DFT results

Calculations on the (0001) Shockley partial with b = 1/3⟨1-100⟩ and 90° character in SiC (P6<sub>3</sub>mc) (4H polytype, Burgers vector 1/3⟨1-100⟩, line along ⟨11-20⟩, glide plane (0001), core structure: glide set, with the single-period reconstruction, dipole array with cores 19 Å apart) with r2SCAN meta-GGA (remark: this method missed its lab check) yield a core energy above that of the lowest structure in r2SCAN (mean of the C and Si cores) of 0.076 eV/Å. Calculations on a polar o-phase (Pca21) Hf<sub>0.5</sub>Zr<sub>0.5</sub>O<sub>2</sub> (010) film with 6 layers of metal ions and vacuum on both sides (c-axis polarization, alternating hafnium and zirconium planes, H<sub>2</sub>O uptake of 2 per 27 Å² per side) with r2SCAN+rVV10 (remark: not checked against measurements) yield a mean bond length in cation layer 1 (counted from the surface, mean of both faces) of 2.132 Å, a mean bond length in cation layer 2 (counted from the surface, mean of both faces) of 2.140 Å and a mean bond length in cation layer 3 (counted from the surface, mean of both faces) of 2.140 Å. With RPBE + transition-state theory with r2SCAN vibrations, we obtain for the point defect Va<sub>Si</sub> in TiSi (Pnma) (remark: the same calculation in r2SCAN missed its lab check on diffusion in compounds) a log10 of the defect's own diffusion coefficient in cm²/s at 300 °C (along a) of -23.8. With dielectric-dependent range-separated hybrid r2SCAN, we obtain for niobium substituting for molybdenum in a free-standing 2H Janus MoSSe single layer (remark: such values missed their lab check) a transition level above valence band (+1/0) of 0.13 eV, a transition level below conduction band (+1/0) of 2.46 eV, a transition level relative to the vacuum level (+1/0) of -6.21 eV, a transition level above valence band (0/-1) of 0.92 eV, a transition level below conduction band (0/-1) of 1.67 eV and a transition level relative to the vacuum level (0/-1) of -5.41 eV. Calculations on CH<sub>2</sub>OH* → HCHO* + H* on Ru(10-11) with harmonic transition-state theory on optB88-vdW//rev-vdW-DF2 (remark: the same calculation in rev-vdW-DF2 missed its lab check on barriers) yield a log10 of the forward rate constant in s⁻¹ (200 °C) of 8.3, a log10 of the forward rate constant in s⁻¹ (300 °C) of 9.1, a log10 of the forward rate constant in s⁻¹ (400 °C) of 9.8 and a log10 of the backward rate constant in s⁻¹ (300 °C, per site at unit coverages) of 1.1. With PBE0-D3(BJ), we obtain for gaseous SiH(CH3)3 a dipole moment of 0.59 D, a HOMO energy of -8.54 eV, a theoretical HOMO-LUMO gap of 8.36 eV, a zero-point energy of 311.5 kJ/mol and a standard entropy at 298 K of 331 J/(mol K). Calculations on the MeOH adsorbate on a clean MgO(100) surface (non-dissociative adsorption, θ = 0.71 nm⁻²) with ωB97M-V//r2SCAN+rVV10 yield an adsorption energy (negative if bound) of -0.67 eV. With HSE06 on r2SCAN geometries, we obtain for an In atom (bonded to 4 O; 3.27 Å from the defect) at interstitial H (charge +1; as a hydroxyl; nearest metals Zn at 2.4 Å, Zn at 2.6 Å, In at 2.7 Å, In at 2.9 Å and Zn at 3.0 Å) in amorphous In-Ga-Zn oxide (In:Ga:Zn = 5:1:6) (remark: such values missed their lab check, which had only other elements; a learned potential made the glass) a quadrupole coupling C_Q of ¹¹⁵In of -178 MHz.